Calculations on gaseous HfCl(NH2)3⁻ (doublet, anion of: triamidochlorohafnium) with ωB97X-D3(BJ) (remark: the ion is at best metastable) yield a Hirshfeld charge on the Hf atom of 0.31 e, a Hirshfeld charge on the Cl atom of -0.41 e, a Hirshfeld charge on each amido ligand of -0.30 e, a Hirshfeld spin population on the Hf atom of 0.87, a Hirshfeld spin population on the Cl atom of 0.04 and a Hirshfeld spin population on each amido ligand of 0.04. Calculations on the reaction Mo(NH2)(OH)* → MoO(NH2)* + H* on Mo/N-terminated β-Mo2N(001) with harmonic transition-state theory on RPBE//rev-vdW-DF2 (remark: the program warned about an electronic state) yield a log10 of the forward rate constant in s⁻¹ (200 °C) of 5.4, a log10 of the forward rate constant in s⁻¹ (300 °C) of 6.8 and a log10 of the forward rate constant in s⁻¹ (400 °C) of 7.7. With r²SCAN+rVV10//rev-vdW-DF2, we obtain for the reaction Ru(Me-amd)2(CO)2* → Ru(Me-amd)(CO)2* + Me-amd* on Ru/Si-terminated CsCl-type RuSi(110) (Me-amd: N,N'-dimethylacetamidinate) (remark: the same calculation in rev-vdW-DF2 missed its lab check; DFT didn't follow the whole path) an activation barrier from the adsorbed reactant of 0.34 eV and an energy of the transition state relative to the gas-phase reactant of -0.82 eV. With DD-PBE0 on HSE06 geometries, we obtain for an oxygen divacancy in hafnium zirconium oxide (HfZrO4) in Pc (polar orthorhombic phase, Hf and Zr in alternate (001) planes, charge +1, spin 1/2, on the O site with 1 Hf and 2 Zr at a mean 2.11 Å and the O site with 2 Hf and 2 Zr at a mean 2.19 Å, about C1 symmetry, nucleus: Zr with 5 O at 2.03 to 2.29 Å, 3.93 Å from the atom with the most spin) (remark: the isotropic part lacks core polarization) an axial ⁹¹Zr hyperfine coupling b (A∥ = a + 2b) of -9.76 MHz. Calculations on gaseous ZrF(NMe2) (name: (dimethylamido)fluorozirconium) with ωB97X-D3(BJ) (remark: a ground state's spin is unsure) yield a Zr-F distance of 1.932 Å, a Zr-N distance of 2.016 Å and a F-Zr-N angle of 130 degrees. With ωB97M-V//ωB97X-D3(BJ), we obtain for the gas-phase dissociative electron attachment e⁻ + RhMe(CO)2 → RhMe(CO)⁻ + CO (remark: not checked against measurements) a thermochemical threshold energy at 0 K of -0.01 eV. Calculations on the etch step *NbBr + *Br → NbBr2(g) (the Nb is an adatom, and takes Br from the terrace) on Br-covered Nb(110) (0.8 Br atoms per nm² on the terrace) (1.23 nm² surface cell) with transition-state theory on r²SCAN+rVV10 (remark: not checked against measurements; the products lie above the transition state) yield a log10 of the rate constant of crossing the barrier in s⁻¹ (25 °C) of 5.8, a log10 of the rate constant of crossing the barrier in s⁻¹ (250 °C) of 8.8 and a log10 of the rate constant of crossing the barrier in s⁻¹ (600 °C) of 10.4. Calculations on the band of the rock of CH3 bonded to C (mixed with the rock of CH3 bonded to N; C-C stretch of CH3 bonded to C; the highest in wavenumber of 3 such; 2 modes per cell) at the reacting site after the step N-H* + Hf(NEtMe)4 → N-Hf(NEtMe)3* + HNEtMe on β-Si3N4(0001) with 6.0 NH2 and 6.0 NH per nm² (1.5 nm² cell) with rev-vdW-DF2 (remark: such values missed their lab check in r2SCAN+rVV10; the product may have lower forms) yield a harmonic wavenumber (intensity-weighted mean) of 1041 cm-1. With a collision-limit estimate on ωB97M-V//PBE0-D3(BJ), we obtain for the gas-phase reaction PMe → P + Me (remark: not checked against measurements) a log10 of an upper bound on the high-pressure rate constant in s⁻¹ (200 °C) of -14.4, a log10 of an upper bound on the high-pressure rate constant in s⁻¹ (300 °C) of -9.1 and a log10 of an upper bound on the high-pressure rate constant in s⁻¹ (400 °C) of -5.3. With HISS, we obtain for a rhenium dopant on a zirconium site in monoclinic ZrO2 (N↑ − N↓ equivalent to 3 μB at q = 0 and 2 μB at q = -1) (remark: this method missed its lab check) a transition level above valence band (0/-1) of 5.24 eV and a transition level below conduction band (0/-1) of 0.89 eV. Calculations on ZB Al0.83Sc0.17N containing 8.33% gadolinium (cation basis) (fully relaxed, single Al36Sc8Gd4N48 SQS) with LDA (remark: not checked against measurements) yield an energy relative to the wurtzite phase of 82.2 meV per formula unit. Calculations on the gas-phase reaction SiMe3Cl + NH3 → SiMe2Cl(NH2) + CH4 with transition-state theory on ωB97M(2)//PBE0-D3(BJ) (remark: not checked against measurements; the barrier from the reactants' complex may be much higher) yield a log10 of the rate per molecule in s⁻¹ under 100 Pa of the co-reactant (200 °C) of -23.5, a log10 of the rate per molecule in s⁻¹ under 100 Pa of the co-reactant (300 °C) of -18.9 and a log10 of the rate per molecule in s⁻¹ under 100 Pa of the co-reactant (400 °C) of -15.7. With DD-PBE0, we obtain for the nitrogen-on-oxygen substitutional defect in amorphous indium-gallium-zinc oxide (In:Ga:Zn molar ratio of 1:1:2) (O site, host d(O–Zn) = 1.93, 2.01, 2.11 Å and d(O–In) = 2.08 Å, E_F = E_CBM, μ = ½E(N2) and ½E(O2)) (remark: a learned potential made the glass; not checked against measurements, and a related check on crystals missed; a single hole may be bound too weakly; one site in one model) a formation energy (charge 0) of 4.70 eV. With optB88-vdW//rev-vdW-DF2, we obtain for an adlayer of MoCp on Si-terminated Mo3Si(110) (surface cell area 2.03 nm²) (remark: not checked against measurements; lies above a mixture of thinner and denser layers in rev-vdW-DF2) a mean formation energy per adsorbate (2.5 per nm², against Mo(s), CH4(g) and H2(g)) of 4.50 eV. With binary-encounter-Bethe (BEB) theory on Hartree-Fock orbitals with an ωB97M-V threshold, we obtain for gaseous Zr(MeCp)(OMe) (name: methoxo(methylcyclopentadienyl)zirconium) (remark: not checked against measurements; Hartree-Fock's electronic state may differ from DFT's) a total electron-impact ionization cross section at 50 eV of 22.1 Å², a total electron-impact ionization cross section at 70 eV of 23.2 Å², a total electron-impact ionization cross section at 100 eV of 22.4 Å², a total electron-impact ionization cross section at 200 eV of 17.7 Å², a total electron-impact ionization cross section at 500 eV of 10.4 Å² and a total electron-impact ionization cross section at 1000 eV of 6.30 Å². With rev-vdW-DF2//r²SCAN+rVV10, we obtain for Si(100)-(2×1) with one Cl on each dimer atom and adsorbed Co(CO)3(NO) (0.85 intact molecules per nm²) (remark: not checked against measurements) an adsorption energy (negative if bound) of -0.26 eV. Calculations on the insertion channel of the gas-phase SiCl2 + SiHCl3 reaction leading to SiHCl2SiCl3 with ωB97M-V//ωB97X-D3(BJ) (remark: this method missed its lab check on activation energies) yield an activation enthalpy at 298 K (from separated reactants, singlet path) of 52.9 kJ/mol. Calculations on the dissociation step *CHOH → *CH + *OH on the (111) facet of Al3Sc terminated by both Al and Sc with optB88-vdW//rev-vdW-DF2 (remark: not checked against measurements) yield a reaction energy (each species adsorbed separately) of -1.48 eV. Calculations on tetragonal (P4mm) KNbO3(001) sandwiched between SrO-terminated SrVO3(001) electrodes under short-circuit conditions (17 cation planes thick, ending in NbO2, cubic perovskite SrVO3 strained to fit the film, abrupt single-domain model, planes counted from the interface that the polarization points away from) with r²SCAN+rVV10 (remark: not checked against measurements) yield a mean cation Bader charge in cation plane 13 of 2.82 e, a mean cation Bader charge in cation plane 14 of 0.83 e, a mean cation Bader charge in cation plane 15 of 2.82 e, a mean cation Bader charge in cation plane 16 of 0.83 e and a mean cation Bader charge in cation plane 17 of 2.77 e. With HSE06 on r²SCAN geometries, we obtain for an O atom (bonded to 1 In, 1 Ga and 1 Zn; 3.20 Å from the defect) at an O vacancy (charge 0; the missing O was bonded to 1 In, 1 Ga and 1 Zn; nearest metals In at 1.9 Å, Zn at 2.0 Å, Ga at 2.0 Å, Zn at 3.2 Å and Zn at 3.3 Å) in amorphous In-Ga-Zn oxide (In:Ga:Zn = 1:1:4) (remark: such values missed their lab check; a learned potential made the glass; it may ionize in a larger cell) a quadrupole coupling C_Q of ¹⁷O of 3.71 MHz. With scalar-relativistic r²SCAN, we obtain for an isolated neutral Mo–Te atom pair (μ < 0 if Te is δ−, lowest-energy electronic solution found) a dipole moment (2.4 Å apart) of -3.70 D. With rev-vdW-DF2, we obtain for substitutional vanadium (V_W) in free-standing ML 2H-WS2 at 4% tensile biaxial strain (remark: such values missed their lab check) a transition level above valence band (0/-1) of 0.49 eV, a transition level below conduction band (0/-1) of 0.52 eV and a transition level relative to the vacuum level (0/-1) of -5.25 eV. With r2SCAN, we obtain for a Ga atom (bonded to 5 O at 1.87 to 2.05 Å) in low-density amorphous InGaZnO4 (5.24 g/cm³) (melt-quench model no. 6, without defects) (remark: such values missed their lab check; a learned potential made the glass) a quadrupole coupling C_Q of ⁷¹Ga of -8.1 MHz and a field-gradient asymmetry η of 0.47. Calculations on SiH2Cl2 adsorbed on the clean In0.5Ga0.5As(110) surface (0.69 intact molecules per nm²) with r²SCAN+rVV10 (remark: the alloy is an ordered stand-in; at best metastable, as a reacted form is lower in r2SCAN+rVV10) yield a net Bader charge on the adsorbate of -0.04 e and a vacuum level shift on adsorption of -0.11 eV. Calculations on Cl substituting for Ta in an off-center position in intermetallic Al3Ta in I4/mmm (TiAl3 prototype, Pearson symbol tI8) with PBEsol + defect scattering theory (remark: not checked against measurements; only the initial slope, as a whole at.% may add far less; spin-orbit coupling would change it) yield a residual resistivity in the dilute limit (averaged over directions) of 85.6 μΩ cm per at.%. Calculations on a Si atom (in C3H9Si; bonded to 3 C, and to N of the surface) of the adsorbed product of the step SiMe3(NMe2) → SiMe3* + NMe2* on bare (100) face of TiN (adsorbed at an areal density of 0.86/nm²) with r²SCAN ΔSCF on r²SCAN+rVV10 geometries (remark: its lab check passed, but had no case like this; the product may have lower forms; the hole is probably overscreened in this small cell) yield a core-level Si 2p3/2 binding energy (from the Fermi level, calibrated to one measured line) of 101.69 eV. Calculations on the reaction CCC(C)O* → CCO* + C2* on Mo(321) with optB88-vdW//rev-vdW-DF2 (remark: not checked against measurements) yield a reaction energy (each species adsorbed separately) of -0.48 eV. Calculations on rutile-type TiO2 with 2 substitutional Al on the Ti sublattice and 1 vacancy on the O sublattice per 16-formula-unit cell (+2% biaxially strained (100) film, most stable arrangement identified, space group P1, axes as in ideal rutile, single-domain state at constant strain and 0 K) with r²SCAN+rVV10 with PBEsol's Born charges and ε∞ (remark: this method missed its lab check; the rutile cell can't hold a distortion that may lower it; the cell is polar, so this may be a frozen ferroelectric's response; undoped rutile TiO2 comes out much too soft) yield a lowest principal static permittivity of 69.7, a middle principal static permittivity of 105 and a highest principal static permittivity of 128. Calculations on CCHCO adsorbed on Co(0001) with r²SCAN+rVV10//rev-vdW-DF2 (remark: the same calculation in rev-vdW-DF2 missed its lab check) yield a formation energy (against CH4(g), H2O(g) and H2(g)) of 5.01 eV. Calculations on a nitrogen dopant on an oxygen site paired with a fluorine dopant on an oxygen site in monoclinic HfO2 in P21/c (charge -1, spin 1/2, on the O site with 4 Hf at a mean 2.20 Å and the O site with 3 Hf at a mean 2.08 Å, about C1 symmetry, nucleus: O with 4 Hf at 2.12 to 2.29 Å, 2.13 Å from the atom with the most spin) with HSE06 yield an isotropic ¹⁷O hyperfine coupling a of -3.84 MHz, an axial ¹⁷O hyperfine coupling b (A∥ = a + 2b) of -7.00 MHz, a quadrupole coupling eQVzz/h of ¹⁷O of 0.36 MHz, a field-gradient asymmetry η of 0.62, a net spin on the atom (in its Voronoi cell) of 0.089 electrons and a net p spin on the atom (in its PAW sphere) of 0.021 electrons. Calculations on a germanium dopant on a gallium site in gallium arsenide (GaAs) (q = +1, defect density 1×10²⁰ cm⁻³, RTA at 300 K, without phonon-carrier scattering) with r²SCAN + T-matrix and Boltzmann transport (remark: this method missed its lab check on dopants that give free carriers; the defect's scattering is probably a little low) yield a phonon frequency (below which 50% of the heat is carried) of 1.7 THz and a phonon mean free path (below which 50% of the heat is carried) of 190 nm. Calculations on the Rh(C2H5)Cl2/Rh(111) adsorption system with rev-vdW-DF2 yield a longest Rh-Cl bond length within the adsorbate of 2.58 Å.